DFT results

KTa8C4Se8 (0001) in P-3m1 (slab: large) was studied in DFT (r2SCAN), where its r²SCAN adsorption energy of O equals 2.37 eV.
Within r²SCAN+rVV10, SiI2 (21-30) in P6_3/m is found to have a specific surface energy of 0.20 J/m^2.